DFT results

crystal & case & method & remark & stable charge state at the Si VBM [e] & stable charge state at the Si CBM [e] \\
\hline
Sb-for-Si substitution near the Si$_4$O$_5$N$_2$/Si(001) interface & 1.2 Å deep in the a-Si$_4$O$_5$N$_2$ layer measured from interface 2, bonded to 1 N and 3 O & HISS & one site in one model; shallow levels aren't counted & 1 & 0.00 \\
B-for-Si substitution near the HfO$_2$/Si(001) interface & in amorphous HfO$_2$, 0.0 Å from interface 1, where the upper (001) face of Si meets HfO$_2$ & HISS & one site in one model; shallow levels aren't counted; includes a wider rearrangement of the stack & 1 & -1 \\